Computed values

At the DFT-LDA level, GePtO4 [I41md] (remark: doubtful: it includes the strain energy of another functional's geometry) shows a formation energy of -1.5 eV per atom.

At the r2SCAN meta-GGA level, copper indium diselenide [R3m] shows a density of 5.686 g/cm³ and a mean distance to the nearest neighbour of 2.473 Å. Experiment gives CuInSe2 (chalcopyrite, I-42d) a density of 5.77 g/cm³.

At the GFN1-xTB (tight binding) level, HfPt8 [I4/mmm] shows a volume of 18 Å³ per atom.

At the DFT (PBEsol) level, Y4Au3Zn [P4/mmm] (-2% biaxial strain in the (001) plane) (remark: doubtful) shows an energy relative to the unstrained cell of 6.649 meV/atom.

At the r2SCAN+D3(BJ) level, LaClAt2 [R3m] ((0001) in-plane biaxial strain of +2%) shows a computed smallest direct gap of 2.265 eV.

According to DFT (PBEsol), TaMnIrRh [I-4m2] has a magnetic moment of 0.0 μB per atom.

According to MACE-MPA-0 (machine-learned potential), CeNiAlSn3 [Cmcm] has a bulk modulus of 67 GPa.

At the r2SCAN+D3(BJ) level, C8H6Se2 [P21/c] (lattice fixed to that of C8H6S2) (remark: without LO-TO splitting) shows a highest zone-center phonon of 3257 cm⁻¹.

According to DFT (PBEsol), Ta2FeZn [P4/mmm] has an elastic Debye temperature of 335.9 K.

At the HSE06 hybrid DFT level, Ag3Pd2Sn [C2] shows a density of states within about 0.2 eV of the Fermi level of 0.283 states/eV per atom.

According to vdW-DF-cx, niobium disulfide [Fmm2] has a density of states within about 0.2 eV of the Fermi level of 0.916 states/eV per atom and a mean Fermi velocity of 2.384 10⁵ m/s.

According to DFT-LDA, In2GaPBi2 [I-4m2] has an elastic constant C33 of 71.36 GPa, an elastic constant C44 of 29.15 GPa, a Poisson's ratio (Hill average) of 0.302, a longitudinal speed of sound in a polycrystal of 3.430 km/s, a transverse speed of sound in a polycrystal of 1.826 km/s and an elastic Debye temperature of 194.7 K.